DFT results

LaGaSe$_2$ (Pmc2$_1$)
functional: r2SCAN+rVV10 shifted to the HSE06 gap
refractive index at long wavelengths: 3.29
electronic permittivity: 10.8
refractive index at 589 nm: 4.21
birefringence at long wavelengths: 0.208
birefringence at 589 nm: 0.787
onset of direct absorption at 1 per μm: 1.63 eV

TlLuS$_2$ (P6$_3$/mmc)
functional: r2SCAN+rVV10 shifted to the HSE06 gap
refractive index at long wavelengths: 2.63
electronic permittivity: 6.91
refractive index at 589 nm: 2.81
birefringence at long wavelengths: 0.091
birefringence at 589 nm: 0.106
onset of direct absorption at 1 per μm: 3.19 eV

Sr$_3$MnSn$_2$O$_9$ (P$\bar{3}$m1)
functional: r2SCAN+U shifted to the HSE06 gap
refractive index at long wavelengths: 2.09
electronic permittivity: 4.36
refractive index at 589 nm: 2.17
birefringence at long wavelengths: 0.003
birefringence at 589 nm: 0.009
Abbe number: 16

Ba$_3$Hf$_2$Se$_7$ (Cmmm)
functional: r2SCAN+rVV10 shifted to the HSE06 gap
refractive index at long wavelengths: 2.86
electronic permittivity: 8.19
refractive index at 589 nm: 3.53
birefringence at long wavelengths: 0.088
birefringence at 589 nm: 0.384
onset of direct absorption at 1 per μm: 1.43 eV